[r2SCAN] K4NiPdSe4 (space group C2/m): calculated smallest direct gap = 1.006 eV